{"compound": "trigonal AlSiCN", "space_group": "P3m1", "method": "r2SCAN", "Eg (r2SCAN, no SOC) [eV]": 3.88}
{"compound": "Rb2ZnSeS", "space_group": "P21/m", "method": "r2SCAN", "Eg (r2SCAN, no SOC) [eV]": 1.69}
{"compound": "rhombohedral Be2SrK2Cl8", "space_group": "R-3m", "method": "r2SCAN", "Eg (r2SCAN, no SOC) [eV]": 5.79}
{"compound": "triclinic C16H18RuS2", "space_group": "P-1", "method": "r2SCAN", "Eg (r2SCAN, no SOC) [eV]": 2.04}
{"compound": "tetragonal ScCdNaF6", "space_group": "P4_2nm", "method": "r2SCAN", "Eg (r2SCAN, no SOC) [eV]": 6.09}
{"compound": "rhombohedral InLiCs2Br6", "space_group": "R-3m", "method": "r2SCAN", "Eg (r2SCAN, no SOC) [eV]": 2.79}
{"compound": "K2GaAlSe4", "space_group": "I-4", "method": "r2SCAN", "Eg (r2SCAN, no SOC) [eV]": 2.84}
{"compound": "triclinic C30H36S4", "space_group": "P-1", "method": "r2SCAN", "Eg (r2SCAN, no SOC) [eV]": 1.67}
{"compound": "AcGaWO6", "space_group": "P312", "method": "r2SCAN", "Eg (r2SCAN, no SOC) [eV]": 3.10}
{"compound": "trigonal V2PtCaO8", "space_group": "P-3m1", "method": "r2SCAN", "Eg (r2SCAN, no SOC) [eV]": 2.15}
{"compound": "C22H26CdCl2N6O12", "space_group": "P-1", "method": "r2SCAN", "Eg (r2SCAN, no SOC) [eV]": 2.71}
{"compound": "Sr3Th2ZrP6", "space_group": "C2/m", "method": "r2SCAN", "Eg (r2SCAN, no SOC) [eV]": 0.35}
{"compound": "rhombohedral CsBiSe2O8", "space_group": "R-3", "method": "r2SCAN", "Eg (r2SCAN, no SOC) [eV]": 3.87}
{"compound": "cubic Al5CuTe8", "space_group": "F-43m", "method": "r2SCAN", "Eg (r2SCAN, no SOC) [eV]": 0.54}
{"compound": "TlPd2S3", "space_group": "R-3m", "method": "r2SCAN", "Eg (r2SCAN, no SOC) [eV]": 0.90}
{"compound": "orthorhombic SnNa4Te4", "space_group": "P2_12_12_1", "method": "r2SCAN", "Eg (r2SCAN, no SOC) [eV]": 1.30}
{"compound": "Y2OSe2", "space_group": "Ibam", "method": "r2SCAN", "Eg (r2SCAN, no SOC) [eV]": 0.86}
{"compound": "tetragonal Bi2Ca2Ba2Se", "space_group": "I4/mmm", "method": "r2SCAN", "Eg (r2SCAN, no SOC) [eV]": 0.77}
{"compound": "rhombohedral Ge4As2Te7", "space_group": "R-3m", "method": "r2SCAN", "Eg (r2SCAN, no SOC) [eV]": 0.14}
{"compound": "tetragonal V4SrK2O12", "space_group": "P4/nbm", "method": "r2SCAN", "Eg (r2SCAN, no SOC) [eV]": 3.40}
{"compound": "monoclinic Rb2CN2", "space_group": "C2/m", "method": "r2SCAN", "Eg (r2SCAN, no SOC) [eV]": 3.46}
{"compound": "SrYCoO4", "space_group": "C2", "method": "r2SCAN", "Eg (r2SCAN, no SOC) [eV]": 0.64}
{"compound": "orthorhombic Lu2CsF7", "space_group": "Cmmm", "method": "r2SCAN", "Eg (r2SCAN, no SOC) [eV]": 6.90}
{"compound": "BaSrB2O5", "space_group": "P21/c", "method": "r2SCAN", "Eg (r2SCAN, no SOC) [eV]": 4.95}